DFT results

compound, space group, system, theory, remark, result
Cs2KRbTe4Se2, Cm, -, DFT-LDA, doubtful: it includes the strain energy of another functional's geometry, energy of formation -0.7 eV/atom
ZrSc₅P₆, "C2/m, #12", "neutral zirconium-on-scandium antisite (Zr_Sc) (site 2 of 3), 36-atom cell, μi = μi(pure element)", optB86b-vdW, doubtful: it includes the strain energy of another functional's geometry, defect formation energy 0.2 eV
Mg2Y2Rh4SnSi3, Cm, -, GGA-PBEsol, -, energy of formation -0.8 eV/atom
NbAu5, P2/m, -, PBEsol+SOC, -, density of states within about 0.4 eV of the Fermi level 0.771 states/eV per atom
Ga₂BP₃, "P3m1, #156", -, GGA-PBEsol, -, bulk modulus 100 GPa
Cu₂LuLaO₆, "R32, #155", -, BEEF-vdW, -, reflectance at 589 nm 41.69 %; refractive index at 589 nm 1.454; extinction coefficient at 589 nm 1.988; refractive index at 193 nm 2.374; extinction coefficient at 193 nm 0.550
double perovskite NiMoBa₂O₆, "Fm-3m, #225", "neutral molybdenum-on-nickel antisite (Mo_Ni), 40-atom cell, μi = μi(pure element)", GGA-PBEsol, not the ground state, defect formation energy -2.2 eV
MnBiO4, I41/amd, "(110) surface, 7.7 Å film", GGA-PBEsol, -, work function 5.6 eV
Ni3Cu, P4/mmm, "(110) surface, 8.7 Å film", GGA-PBEsol, -, surface energy 2.5 J/m2
Mo₃Ge₂Si₄, "I4/mmm, #139", "bismuth substitutional on germanium (Bi_Ge), 25% Bi-doped", r2SCAN+D3(BJ)-ATM, -, density of states within about 0.4 eV of the Fermi level 0.193 states/eV per atom
RhTi₂S₄, "C2/m, #12", -, GGA-PBEsol, -, calculated band gap 0.0 eV
Ga₄PAsSb₂, "Pmm2, #25", "neutral gallium-on-phosphorus antisite (Ga_P), calculated in a cell of 32 atoms", r2SCAN+D3(BJ), -, calculated gap between filled and empty levels 0.000 eV
Zr4AlC2Sb, P-6m2, "(11-20) surface, 8.3 Å film", SOGGA, -, work function 3.3 eV
NbNiSn, F-43m, "(110) surface, 12.6 Å film", mBEEF, doubtful: it includes the strain energy of another functional's geometry, surface energy 1.5 J/m2
CoSr₂O₂Cl₂, "I4/mmm, #139", -, BEEF-vdW, -, density of states within about 0.4 eV of the Fermi level 0.317 states/eV per atom; spin polarisation near the Fermi level -73.29 %; largest spin moment on one atom 2.191 μB
Pd₄PtRh, "C2/m, #12", -, GGA-PBEsol, -, lowest optical phonon at the zone centre (negative if imaginary) 63.87 cm⁻¹
TiCoNiCu, P4mm, -, HSE06 hybrid DFT, -, net moment 0.1 μB/atom
CuZnGa₂In₂O₈, "Pm, #6", -, GGA-PBEsol, -, energy of formation -1.6 eV/atom
Ga₃AlIn₆P₂As₈, "C2, #5", -, MACE-MPA-0 (machine-learned potential), -, bulk modulus 59 GPa
LiAlTe2, I-42d, "Co substituting for Al, 1 in 10", vdW-DF-cx, "doubtful: the moment doesn't fit the electron count, so bands are partly filled on this k-mesh", net spin moment of the cell 3.844 μB; largest spin moment on one atom 2.270 μB
Pt₄Ta₃, -, "(110) surface slab, approximately 7 Å thick, with Mo on the outermost Ta sites", r2SCAN meta-GGA, -, net moment 0.2 μB/atom
AlB2-type VB2, P6/mmm, -, BEEF-vdW, -, density of states within about 0.4 eV of the Fermi level 0.409 states/eV per atom
CoAu3Cu2Sn6, C2/m, "(100) surface, 19.4 Å film", r2SCAN meta-GGA, -, work function 4.7 eV
Bi₃CoMn₂S₆, "C2/m, #12", -, r2SCAN meta-GGA, doubtful, volume 21 Å³/atom